Simulation summary

Within ωB97M-V//ωB97X-D3(BJ), gaseous HfCl3 (name: hafnium trichloride) is found to have a contribution of hafnium 5d atomic orbitals to the molecular orbital that loses an electron on vertical ionization of 62 %, a contribution of hafnium 6s atomic orbitals to the molecular orbital that loses an electron on vertical ionization of 30 %, a proportion of the orbital vacated on vertical ionisation lying outside the occupied shells of the free atoms of 7 % and a √⟨r²⟩ of the orbital emptied upon vertical ionization of 1.6 angstrom. Within ωB97X-D3(BJ), the gas-phase ligand exchange MoOCl4 + BH3 → MoH(O)Cl3 + BH2Cl is found to have a bond length r(Mo–Cl) (reactant 1, reacting bond) of 2.27 angstrom, a MBO of the reacting Mo–Cl bond in reactant 1 of 1.09, a Hirshfeld partial charge on the Mo atom of the first reactant of 0.82 e, a B–H bond length (reacting bond, second reactant) of 1.20 angstrom, a B-H Mayer BO (reacting bond, reactant 2) of 0.98 and a Hirshfeld charge on B in the second reactant of 0.18 e. Within RPBE//r2SCAN+rVV10, the etch step (*Si)SiF3 + HF(g) + HF(g) → *SiH + HF(g) + SiF4(g) (HF breaking the last Si-Si back bond, with a second HF as the proton's relay; once the site has reacted with 2 HF) on hydrogen-terminated silicon (110) with one Si-H bond per top-layer atom (cell area 1.25 nm²) (remark: not checked against measurements; may include the relief of strain in an etched pit) is found to have a reaction energy from separated reactants to separated products of -3.29 eV, a final-state energy relative to the separated reactants (products still adsorbed) of -3.13 eV and a ΔE for desorbing both volatile reaction products of -0.16 eV. the gas-phase dissociative ionization e⁻ + SiMe → Si⁺ + CH3 + 2 e⁻ was studied in PBE0-D3(BJ)//ωB97X-D3(BJ) (remark: not checked against measurements), where its thermodynamic energy threshold E_thr at 0 K equals 11.16 eV.